Compound & Case & Theory & Remark & Intrinsic coercive field from the maximum slope of the switching path, forward [MV/cm] & Ec (intrinsic, max. path slope, backward) [MV/cm] \\
\hline
polar orthorhombic HfO2 (space group 29) with cation-site Y at 6.25% and compensating O vacancies on 1.56% of the O sublattice & (001) layer under equibiaxial strain of 0%, one Hf30Y2O63 special quasi-random cell, domain-wall-free polarization reversal through the tetragonal phase & r2SCAN+rVV10 & this method missed its lab check; the tetragonal structure is no minimum here, so the path may pass by others; real films switch at far lower fields & 14.7 & 13.0 \\